Simulation summary

## Cu2GaBSe2S2 (Ama2)
r2SCAN meta-GGA results
formation enthalpy: -0.42 eV atom⁻¹

## Mg2C3 (Pnnm), In substituting for Mg, 1 in 16
DFT (PBEsol) results
substitution energy E_sub: 2.82 eV

## RuCoNi (I4mm), Zn substitutional on Ni, 1 out of 9
PBEsol+DMFT results
largest long-lived d-shell local moment in the paramagnetic state: 0.496 μ_B
max. d-shell μ_inst: 1.568 μ_B

## ThCuPO (P4/nmm), (100) surface, 3.9 Å film
MACE-MPA-0 (machine-learned potential) results
specific surface energy: 1.02 J/m^2